First-principles data

According to DFT-r2SCAN, nitrogen interstitial migration in Pt [Fm-3m] (N in 4-fold Pt coordination at the rate-determining saddle point for three-dimensional diffusion) (remark: run without spin, though r2SCAN would give the crystal moments) has a shortest N-Pt distance of 1.88 Å, a distance of N from the nearest ideal Pt site of 1.53 Å and a length of N's hop of 1.26 Å.